Computed values

Crystal  Symmetry  Case  Theory  Remark  Result
AlNi  Pm-3m, no. 221  bismuth substituting for aluminum, rich limits set by the pure elements or spontaneous vacancies, ignoring other compounds  optB86b-vdW on r2SCAN geometries  not checked against measurements  solution energy (Ni-rich, Bi from bulk Bi) 2.10 eV; solution energy (Al-rich, Bi from bulk Bi) 3.16 eV
cubic Ru  Fm3̄m  under a constant hydrostatic pressure of 8 GPa, in tension along [111], other stresses relaxed, stress and strain counted from the hydrostatic state  DFT-r2SCAN  -  volume change (at 1% tensile strain) 0.6 %; volume change (at 2.5% tensile strain) 1.6 %